Computed values

1. CaZn3(CO3)4 in #155: r2SCAN distance to the next valence band 0.23 eV
2. RbH2Cl3 in #15: r2SCAN distance to the next valence band 0.00 eV
3. C15H17N3O in #2: r2SCAN+rVV10 distance to the next valence band 0.03 eV
4. scheelite-type NaLaMo2O8 in #82: r2SCAN distance to the next valence band 0.00 eV